DFT results

[PBEsol on HSE06 geometries] monoclinic gallium oxide, In substituting for Ga paired with Ca substituting for Ga, charge 0, spin 1/2, on the Ga site with 6 O at a mean 2.00 Å and the Ga site with 6 O at a mean 2.00 Å, about C1 symmetry, nucleus: Ga with 4 O at 1.81 to 1.90 Å, 1.9 Å from the atom with the most spin (remark: the isotropic part lacks core polarization): A_iso(⁶⁹Ga) = -54.8 MHz, anisotropic part (A∥ − a_iso)/2 of the ⁶⁹Ga hyperfine interaction = 1.67 MHz
[r2SCAN on HSE06 geometries] wurtzite GaN [P63mc], interstitial Ru, charge +1, spin 1/2, about Cs symmetry, nucleus: Ga with 4 N at 1.83 to 2.08 Å and 1 Ru at 2.28 Å, 2.28 Å from the atom with the most spin (remark: this charge is never the stable one; the isotropic part lacks core polarization; in a test radical the isotropic part was over 25% off the all-electron value): A_iso(⁶⁹Ga) = -33.2 MHz, anisotropic part (A∥ − a_iso)/2 of the ⁶⁹Ga hyperfine interaction = 0.85 MHz
[DD-PBE0 on HSE06 geometries] gallium arsenide, As vacancy paired with Si substituting for As, charge -1, spin 1/2, about C1 symmetry, nucleus: Ga with 3 As at 2.50 to 2.62 Å and 1 Ga at 2.90 Å, 3.58 Å from the atom with the most spin (remark: this charge is never the stable one; rough, as it's sensitive to the k-mesh; the isotropic part lacks core polarization): A_iso(⁶⁹Ga) = 221 MHz, anisotropic part (A∥ − a_iso)/2 of the ⁶⁹Ga hyperfine interaction = 6.87 MHz